DFT results

formula; space group; functional; computed minimum direct band gap [eV]; lab value
zinc-blende ZnS; F-43m; PBE0@PBE; 4.129; band gap = 3.54 eV (zincblende, 300 K, direct)